Computed values

Crystal, Symmetry, Case, Method, Result
BaNiS2, Cmcm, -, HSE06, theoretical direct band gap 1.66 eV; theoretical E_gap with SO coupling 1.65 eV; theoretical minimum direct band gap with spin-orbit coupling 1.65 eV
CdP₆N₁₂H₄, "Cmce, No. 64", -, r2SCAN, effective mass of electrons 1.00 mₑ
SrCaRu₂O₈, "P-3m1, No. 164", -, r2SCAN, magnitude of CQ(Ca) 2.87 MHz; highest nuclear quadrupole resonance frequency of calcium 0.615 MHz; principal EFG component Vzz at the Ru site 3.42 ×10²¹ V/m²; EFG asymmetry parameter η at the Ru site 0.03; magnitude of CQ(Ru) 38.0 MHz; highest nuclear quadrupole resonance frequency of ruthenium 11.4 MHz
Li₆CoOF₆, "C2/m, No. 12", -, r²SCAN+U, mean net atomic charge of Li from Bader analysis 0.91 e; mean net atomic charge of Co from Bader analysis 1.37 e; mean net atomic charge of O from Bader analysis -1.41 e; mean net atomic charge of F from Bader analysis -0.91 e
Zr₂Ru, "P4/mmm, No. 123", 99Ru Mössbauer spectroscopy, r2SCAN, Ru IS vs. Ru metal -0.04 mm/s; e²qQ for Ru -0.04 mm/s; principal EFG component Vzz at the Ru site -0.56 ×10²¹ V/m²; EFG asymmetry parameter η at the Ru site 0.00
Ag3Au2Zn2, Immm, -, r2SCAN, ρλ along the worst axis 11.2 ×10⁻¹⁶ Ω m²
Ti₃Mn₂Ga₆, "Pmmn, No. 59", -, r2SCAN, net magnetization 0.00 μB per atom
YPtAs, "P6₃/mmc, No. 194", -, HSE06, theoretical Eg 0.00 eV
La4GeAsI2, P2/m, -, r²SCAN+rVV10, unscreened intraband plasma energy 2.84 eV; minimum unscreened ħω_p over polarizations 1.78 eV; lowest plasmon excitation energy 11.80 eV; solar absorptance at zero transmittance 60 %; light transmittance τv of a 10 nm layer 60 %; spectral width of the hyperbolic regime 0.40 eV
YBi₃Se₆, "P2₁/m, No. 11", -, r²SCAN+rVV10, effective mass of electrons 0.61 mₑ
germanium dioxide, "C2, No. 5", -, r2SCAN, hole effective mass along a direction 5° from [101] 3.2 mₑ; hole mass along the b-axis 11 mₑ; hole effective mass along a direction 9° from [10−1] 23 mₑ
LaFeNi₂, "P6₃/mmc, No. 194", -, r2SCAN, real part of the dielectric constant at a wavelength of 633 nm 5.4; absorptive part ε2 of the complex permittivity for 633 nm light 23
Y₃Ni₃Cu, "Cmcm, No. 63", -, r2SCAN, spectral width of the hyperbolic regime 0.00 eV; average imaginary part of the interband relative permittivity (800–2500 nm) 41
Li₂PaNpN₄, "I-4m2, No. 119", -, HSE06, theoretical Eg 2.13 eV
Rb₃AgNi₂F₉, "C2/m, No. 12", -, r²SCAN+U, E(VB) − E(VB−1) in the spin channel of the valence-band maximum 0.12 eV
Li₅CoN₂Br, "P4/mmm, No. 123", -, r2SCAN, average volume per atom 14.1 Å³/atom
Y₄CoAu₃, "P4/mmm, No. 123", -, r2SCAN, net magnetization 0.12 μB per atom
YNiZnSi₂, "I-4m2, No. 119", -, r2SCAN, bulk modulus B0 125 GPa
sinnerite (Cu₆As₄S₉), -, -, r2SCAN, bulk modulus B0 65 GPa
Sc₃NiAl₃Sn₂, "P-62m, No. 189", -, r2SCAN, Sc 3d projected DOS at the Fermi level (states/eV per Sc atom) 0.89; Ni 3d projected DOS at the Fermi level (states/eV per Ni atom) 0.86; Al 3p projected DOS at the Fermi level (states/eV per Al atom) 0.25; Sn 5s projected DOS at the Fermi level (states/eV per Sn atom) 0.032; Sn 5p projected DOS at the Fermi level (states/eV per Sn atom) 0.23
Li₂CoP₂O₇, "C2/c, No. 15", -, HSE06, largest sphere-integrated Co moment magnitude 2.58 μ_B
Rb3At2Br, Immm, -, r²SCAN+rVV10 shifted to the HSE06 gap, direct absorption edge (α = 1 μm⁻¹) 4.16 eV; theoretical E_onset − Eg 0.09 eV; direct absorption edge (α = 10 μm⁻¹) 5.13 eV; α_direct at λ = 589 nm 0.00 per μm; ideal solar cell efficiency for a 0.5 μm thick absorber with direct absorption only 0.0 %
Rb6AlSb3, P21/m, -, r²SCAN+rVV10, theoretical direct band gap 0.84 eV; theoretical E_gap with SO coupling 0.70 eV
Ni3Zn2Ge, Cmmm, -, r2SCAN, plasma frequency 6.09 eV; √⟨v_F²⟩ 5.91 ×10⁵ m/s; λ × ρ0 8.12 ×10⁻¹⁶ Ω m²; min. plasma freq. 5.89 eV; largest intraband plasma frequency 6.40 eV; ρλ along the most favorable axis 7.52 ×10⁻¹⁶ Ω m²
KSbBr6, P42/m, -, r²SCAN+rVV10 shifted to the HSE06 gap, ordinary index no at 589 nm (E ⊥ c) 2.21; refractive index nc at 589 nm 2.26
NaAlSi, P4/nmm, -, r2SCAN, plasma frequency 1.62 eV; √⟨v_F²⟩ 3.86 ×10⁵ m/s; λ × ρ0 84.9 ×10⁻¹⁶ Ω m²; min. plasma freq. 0.30 eV; largest intraband plasma frequency 1.97 eV; ρλ along the most favorable axis 58.3 ×10⁻¹⁶ Ω m²
TiRhPtZn, "F-43m, No. 216", -, r2SCAN, nearest-neighbour bond length d(Rh–Zn) 2.65 Å; nearest-neighbour bond length d(Ti–Pt) 2.65 Å; nearest-neighbour bond length d(Ti–Rh) 2.65 Å
C6H4BO2Cl, C2/c, -, r²SCAN+rVV10, 44 component of the elastic stiffness tensor in Voigt notation 1.1 GPa; 55 component of the elastic stiffness tensor in Voigt notation 3.2 GPa; 66 component of the elastic stiffness tensor in Voigt notation 2.2 GPa; 15 component of the elastic stiffness tensor in Voigt notation -0.7 GPa; 25 component of the elastic stiffness tensor in Voigt notation 1.0 GPa; 35 component of the elastic stiffness tensor in Voigt notation -1.7 GPa
KEuBr₃, "Cmcm, No. 63", -, r²SCAN+rVV10 shifted to the HSE06 gap, static refractive index n(0) 1.72; electronic dielectric constant 2.95; refractive index n (λ = 589 nm) 1.75; long-wavelength refractive-index anisotropy 0.035; double refraction for 589 nm light 0.050; constringence 24
Sr₃GeN, "Pm-3m, No. 221", -, r²SCAN+rVV10, avg. Bader vol. (Sr) 20.7 Å^3; avg. Bader vol. (Ge) 52.6 Å^3; avg. Bader vol. (N) 20.1 Å^3
LaMg11Pd, C2/m, -, r2SCAN, C_abs/V of a small sphere in water (400–700 nm) 15 μm²/μm³; C_abs/V of a small sphere in water (700–1350 nm) 3.4 μm²/μm³
CaMgOS, "Pca2₁, No. 29", -, r2SCAN, E_above_hull 128 meV atom⁻¹; cohesive energy (E_coh) 4.99 eV atom⁻¹; mass density 2.59 g/cm^3